Cu₄SSe (Amm2, No. 38); r2SCAN meta-GGA; average volume per atom: 17.0 Å³/atom
CdPdMn₂Sb₂ (Pm, No. 6); GGA-PBEsol (remark: doubtful: the cells may differ in a second way, such as a distortion that only some of them made, so their differences needn't come from the stated change); average volume per atom: 19.5 Å³/atom
2H delafossite copper gallium oxide; AM05; minimum optical phonon frequency ω_min at the Γ point (imaginary modes negative): 42.75 1/cm
TiZrN₂ (P4/mmm, No. 123), pressure: 3 GPa; PET-OMAD-S (machine-learned potential); minimum optical phonon frequency ω_min at the Γ point (imaginary modes negative): 229.5 1/cm